Calculated properties

r2SCAN gives Zn4Si10O23F2 (P1) a formation energy per atom of -2.8 eV/atom.
r2SCAN predicts that tetragonal LiLa2Lu5Pd4 (P4/mmm) has a bulk modulus B_0 of 52 GPa.
r2SCAN+rVV10 predicts that orthorhombic MgZn2P2 (Fdd2) has a calculated density of 3.86 g/cm3 and a cohesion energy of 2.82 eV/atom.
r2SCAN+U gives monoclinic VWO4 (C2/m) a calculated density of 6.54 g/cm3 and an energy above the convex hull of competing phases of 56 meV per atom.
r2SCAN+U gives monoclinic Ca2WO5 (P21) a formation energy per atom of -2.9 eV/atom.
PBEsol gives monoclinic Co3Ni7 (C2/m) an average current spin polarisation with electron–phonon scattering alone of 93 %, a maximum spin polarization of the phonon-limited current over all directions of 95 %, an abs(mean current spin polarization), e–ph scattering only of 93 % and a phonon-limited electrical resistivity at 300 K in the lowest-resistivity direction of 1.93 μΩ·cm.
PBEsol, with HSE06's band energies gives triclinic CdZnSi2As2P2 (P1) (carriers: holes) a μ(m*_DOS/m_0)^(3/2) for holes of 140 cm²/(V s), a momentum scattering time of holes of 91 fs and a density of states effective mass m*_d of holes from HSE06 bands of 0.51 m_e.
r2SCAN predicts that a hexagonal Mg2Zn3Ga(0001) slab (P63/mmc) has a surface energy γ of 0.8 J m-2.
r2SCAN+rVV10 predicts that a rock-salt lead polonide(110) slab has a surface energy γ of 0.4 J m-2.
r2SCAN predicts that a triclinic Fe2CoAs2P4(20-3) slab (P-1) (non-spin-polarized) has a surface energy γ of 1.4 J m-2.
r2SCAN predicts that orthorhombic Zn2Be3Si5N10 (I212121) has a formation energy per atom of -1.2 eV/atom.
r2SCAN+rVV10 gives the (101) surface of TlNbI3Br2Cl (P1) (remark: may be polar) a surface energy γ of 0.2 J m-2.
r2SCAN+rVV10, for the best-conducting or the mean polarisation gives hexagonal Y5Si3 (P63/mcm) (remark: above a zero of ε1 at 0.48 eV that is too damped to count) an E_pl of the lowest plasmon mode (best-conducting or average polarization) of 14.24 eV.
AMSET without the carriers' screening of phonons (r2SCAN's bands fitted to HSE06's, with spin-orbit coupling) gives monoclinic CsInSb2As2 (C2) (temperature: 600, bands: hse06, carriers: electrons, doping: 19) an electron mobility at 600 K (AMSET) of 36 cm²/(V s), an AMSET electron mobility along the second-best axis at 600 K of 45 cm²/(V s), a Fröhlich scattering fraction for electrons in the impurity-free crystal at 600 K of 93 %, a Fröhlich scattering rate for electrons in the pristine material at 600 K of 112.4 per ps, an AMSET-calculated mobility at 600 K for an electron concentration of 10¹⁹ cm⁻³ of 29 cm²/(V s) and an electrical conductivity at an electron concentration of 10¹⁹ cm⁻³ and 600 K (AMSET) of 47 S/cm.
Boltzmann equation in r2SCAN gives Al2SnTe (I-42d) (temperature: 300) a directionally averaged lattice contribution to the thermal conductivity at 300 K (DFT, r2SCAN) of 18.5 W m⁻¹ K⁻¹, a lattice contribution to the thermal conductivity along the least conducting axis at 300 K, calculated by solving the BTE with the r²SCAN functional of 16.76 W m⁻¹ K⁻¹, an anisotropy factor κ_lat(max)/κ_lat(min) at T = 300 K from the BTE with the r2SCAN meta-GGA of 1.16, an average relative linewidth ⟨Γ/ω⟩ at 300 K from the r2SCAN phonon Boltzmann equation of 0.70 % and a fraction of the phonon thermal conductivity carried by interband tunneling at 300 K (r2SCAN BTE) of 1.00 %.
Boltzmann equation in r2SCAN+rVV10 predicts that tetragonal AgAl3As2Te2 (P-4m2) (temperature: 300) has an average lattice thermal conductivity at 300 K from the Boltzmann transport equation with r2SCAN of 2.78 W m⁻¹ K⁻¹, a lattice thermal conductivity along the least conductive direction at 300 K (dispersion-corrected r2SCAN) of 1.04 W m⁻¹ K⁻¹, a ratio of the largest to the smallest principal lattice thermal conductivity at 300 K in r2SCAN with van der Waals interactions of 3.5, a mode-averaged phonon linewidth normalized by frequency at 300 K in r2SCAN with van der Waals corrections of 2.1 % and a fraction of the phonon thermal conductivity carried by interband tunneling at 300 K (r2SCAN BTE) of 3.39 %.